Computed values

When interstitial calcium in silicon (charge +1, spin 1/2, about C3v symmetry, nucleus: Si with 4 Si at 2.35 to 2.36 Å, 5.98 Å from the atom with the most spin, mean of 3 alike) is calculated with r2SCAN on HSE06 geometries (remark: probably depends on the cell's size), the atomic spin population (Voronoi partitioning) is 0.006 electrons.

We ran LAK on r2SCAN geometries on an O atom (neighbours Ga at 1.81 Å (which has 4 O), Zn at 1.89 Å (3 O), Zn at 1.96 Å (4 O); 3.1 Å from the defect) at an O vacancy (charge +1; the missing O was bonded to 2 Ga and 1 Zn; nearest metals Zn at 1.9 Å, Ga at 2.1 Å, Ga at 2.3 Å, Ga at 3.5 Å and Zn at 3.8 Å) in amorphous ternary oxide containing gallium and zinc in a mole ratio of 2 to 1 (remark: a learned potential made the glass; this form is never the stable one in HSE06) and found that its integrated s spin density within the atom's PAW sphere is 0.006 electrons and its n_p↑ − n_p↓ within the atomic PAW sphere is 0.053 electrons.

When a C atom (in C5H5Co; bonded to H, 2 C and Co; one of 5 alike) of reacted CoCp(CO)2 (split into C5H5Co (on Ir) and 2 × CO (on Ir)) on uncovered (111) face of iridium (coverage 0.98 per nm²) is calculated with r2SCAN ΔSCF on r2SCAN+rVV10 geometries (remark: its lab check passed, but had no case like this; other products may be lower), the C 1s binding energy (referenced to the Fermi level, calibrated to one measured line) is 284.06 eV.

When interstitial hydrogen in HZO (space group Pc) (polar orthorhombic phase, Hf and Zr in alternate (001) planes, charge 0, spin 1/2, about C1 symmetry, nucleus: Zr with 7 O at 2.05 to 2.25 Å, 3.53 Å from the atom with the most spin) is calculated with PBEsol on HSE06 geometries (remark: not checked against measurements; this charge is never the stable one), the ⁹¹Zr quadrupole coupling constant C_Q is -21.6 MHz.

We ran harmonic transition-state theory on rev-vdW-DF2 on the reaction Ti(N(CH3)2)3(Cp)* → Ti(N(CH3)2)3* + (Cp)* on Si-terminated TiSi(210) (axes b < c < a) (remark: this method missed its lab check on barriers) and found that its log10 of the forward rate constant in s⁻¹ at 200 °C is 5.4, its log10 of the forward rate constant in s⁻¹ at 300 °C is 6.6, its log10 of the forward rate constant in s⁻¹ at 400 °C is 7.5, its log10 of the reverse rate constant in s⁻¹ at 300 °C, per site at unit coverages is -6.3 and its log10 of the reaction probability per incident gas molecule at 300 °C is -2.9.

We ran r2SCAN-D4//ωB97X-D3(BJ) on the gas-phase dissociation SiH(OEt)3 → Si(OEt)3 + H (remark: not checked against measurements) and found that its D_0 is 3.90 eV.

When gaseous Rh(OMe) (name: methoxorhodium) is calculated with ωB97M-V without VV10//ωB97X-D3(BJ), the dipole moment μ is 3.10 D.

We ran rev-vdW-DF2 on r2SCAN+rVV10 geometries on the reaction Si-C + H2O → Si-OH + H-C of one molecule with one Si-C bond in hydrogenated amorphous SiCN with 21 atomic percent hydrogen (simulated as Si46N32C26H28) (mean over 3 typical bonds) (remark: the same calculation in r2SCAN+rVV10 missed its lab check on reaction energies; the glass is a bond-switching model; this glass's gap and easiest reactions may be those of defects; many such bonds gave no path) and found that its reaction energy ΔE referenced to the isolated molecule and the bare glass, negative if favorable is -0.51 eV.